Computed values

single Sn atom on free-standing monolayer 1H-WS2 with a V_WS6 vacancy complex (one W and its six S neighbours missing); r2SCAN+rVV10 (remark: this method missed its lab check; the empty opening is metastable); E_bind at the most favourable binding site, free-atom reference, positive when bound: 7.82 eV; energy relative to bulk Sn at its deepest site: -4.43 eV; most favourable site energy, adatom on the perfect sheet taken as zero: -6.81 eV
one H atom on free-standing graphene with a single C vacancy whose 3 rim atoms are replaced by N; RPBE-D3(0) on r2SCAN+rVV10 geometries (remark: barely checked against measurements); E_ads at the preferred site (vs. isolated atom, > 0 if bound): 4.61 eV; energy relative to ½ H2, at its deepest site: -2.32 eV; energy of the most stable site referenced to the pristine-sheet adatom: -3.78 eV